DFT results

r2SCAN+U predicts that monoclinic CoRuO<sub>4</sub> (P2<sub>1</sub>/c, No. 14) has an average volume per atom of 10.3 Å3/atom.
r²SCAN gives La6MgCo2 (Immm) an average partial charge on lanthanum by Bader partitioning of 0.60 e, an average partial charge on magnesium by Bader partitioning of -0.32 e and an average partial charge on cobalt by Bader partitioning of -1.64 e.
r²SCAN gives monoclinic CuNbTe<sub>2</sub> (P2<sub>1</sub>/m, No. 11) a compression modulus of 70 GPa.
r²SCAN gives tetragonal CrPd<sub>15</sub>Zn<sub>4</sub> (P4/mmm, No. 123) a PDOS(E<sub>F</sub>) of chromium 3d orbitals per eV per atom of Cr of 1.23, a PDOS(E<sub>F</sub>) of palladium 4d orbitals per eV per atom of Pd of 1.08 and a PDOS(E<sub>F</sub>) of zinc 3d orbitals per eV per atom of Zn of 0.015.